According to r2SCAN+rVV10, BaLaAgSe3 (Pnma) has an occupied La 4f band center relative to the valence band maximum of -1.30 eV, a Se 4p orbital occupancy per atom of 5.0 and an occupied Se 4p band center relative to the valence band maximum of -2.16 eV.
At the r²SCAN level, Sr6CaH12 (R-3) shows a plasma frequency of 1.62 eV, a square root of the mean-square Fermi velocity of 2.90 ×10⁵ m/s, a product of electrical resistivity ρ and carrier mean free path λ of 58.8 ×10⁻¹⁶ Ω m², a plasma frequency along the direction where it is lowest of 1.60 eV, a largest principal plasma frequency of 1.63 eV and a resistivity scaling figure of merit ρλ for the best axis of 57.9 ×10⁻¹⁶ Ω m².
At the r²SCAN level, Nb3GeC (Cmcm) shows a 44 component of the elastic stiffness tensor in Voigt notation of 97.0 GPa, a 55 component of the elastic stiffness tensor in Voigt notation of 133 GPa and a 66 component of the elastic stiffness tensor in Voigt notation of 161 GPa.
According to r²SCAN, La2Pd4Sn3Ge (P-4m2) has an unscreened free-electron (Drude) plasma energy of 4.47 eV, a minimum unscreened ħω_p over polarizations of 2.99 eV, a position of the lowest plasmon resonance of 12.47 eV, a localized surface plasmon resonance quality factor −ε_1/ε_2 at 633 nm of 0.37, an opaque-surface solar absorptance α_sol of 41 % and a luminous transmittance of a 10 nm thick film of 39 %.
According to r2SCAN+U, Ca2ScCrO6 (P21/c) has an average net Bader charge per Ca atom of 1.60 e, an average net Bader charge per Sc atom of 2.06 e, an average net Bader charge per Cr atom of 2.23 e and an average net Bader charge per O atom of -1.25 e.
At the r²SCAN level, Ti3Fe5P4 (Pm) shows an average net Bader charge per Ti atom of 1.43 e, an average net Bader charge per Fe atom of 0.17 e and an average net Bader charge per P atom of -1.29 e.
At the HSE06+SOC level, tetragonal PdO (P42/mmc) shows an electron band mass of 1.40 m0.
According to r²SCAN, Ag3CuSe3 (C2/m) has a heat of formation of -0.1 eV atom⁻¹.